Calculated properties

| formula | symmetry | system | theory | remark | result |
|---|---|---|---|---|---|
| ordered Mg0.5Zn0.5O | No. 160 | (11-20) facet, 4.8 Å slab | rigid-ion Morse (force field) | - | E_surf 1.29 J m⁻² |
| ε-iron monosilicide | - | (001) facet, 4.4 Å slab | HSE06 hybrid DFT | doubtful | IP 4.84 eV |